Compound  Space group  Theory  Energy of formation [eV/atom]  measured
U₄Os₇Si₆  Im-3m, cubic  PBE  -0.6  -
AcIr4B4  P42/n  r2SCAN  -0.6  -
MoCr3Si8  P4/mmm  r2SCAN  -0.3  -
Ba₄I₃ClF₄  P4mm, tetragonal  r2SCAN  -3.3  -
ZnBeCl₄  I-4, tetragonal  PBE  -1.3  -
CdThBr6  P-31c  r2SCAN+rVV10  -1.6  -
Li2MnF6  R32  r2SCAN  -2.8  -
Ba₆NiCd₂  I4/m, tetragonal  r2SCAN  -0.1  -
brownmillerite-type Ca₂MnGaO₅  Ima2, orthorhombic  r2SCAN+U+rVV10  -2.7  -
germanium dioxide  Pnnm, orthorhombic  r2SCAN+rVV10  -1.8  GeO2 (phase not stated): formation enthalpy = -131.7 kcal/mol, or -1.904 eV/atom (298 K)
Ca2PdN2  Immm  HSEsol  -0.5  -
TmHfNi₄  F-43m, cubic  r2SCAN  -0.4  -
NiTc2O8  P-3  r2SCAN  -1.5  -
potassium metathioborate  I-42d, tetragonal  HSEsol  -0.8  -
Nb₄Ni₆Sn₅  I-4, tetragonal  PBE  -0.2  -
Sc₃Ni₃In₄  Im-3m, cubic  r2SCAN  -0.3  -
Cu2O3  P21/m  r2SCAN+rVV10  -0.6  -
ZnThSnBr₈  I-4, tetragonal  optB86b-vdW  -1.2  -
MnSn₂F₆  P2₁/c, monoclinic  r2SCAN+U  -2.6  -
AlMoO₄  P-1, triclinic  r2SCAN  -2.6  -
PbAcN  C2/m  r2SCAN+rVV10  -0.8  -
LaPd₃Pt₂  Cmmm, orthorhombic  r2SCAN  -0.7  -
Li₂FeBO₄  I2₁2₁2₁, orthorhombic  r2SCAN+U  -2.2  -
barium tellurite  P2₁/m, monoclinic  HSE06  -1.9  -
Rb2InGaF6  Fm-3m  r2SCAN  -2.8  -
FeWN₂  P6₃/mmc, hexagonal  r2SCAN+rVV10  -0.4  -
Cs3TlMo2O8  P-3m1  r2SCAN  -2.1  -
NdNiGa  Pnma  PBE  -0.6  -
LiClO₄·3H₂O  P6₃mc, hexagonal  r2SCAN+D4  -0.9  formation enthalpy = -1298 kJ/mol for LiClO4(H2O)3 (hexagonal)
NaAu₂P  I4₁/amd, tetragonal  r2SCAN+rVV10  -0.3  -
Rb₂VBr₄F₂  I4/mmm, tetragonal  r2SCAN+U+rVV10  -2.0  -
YMnPd  Imma, orthorhombic  r2SCAN  -0.5  -